Simulation summary

Q: What does ωB97X-D3(BJ) give for gaseous Li(OH)⁻ (doublet, anion of: hydroxolithium) (remark: more diffuse functions might bind the anion more)?
A: The r(Li-O) is 1.636 angstrom.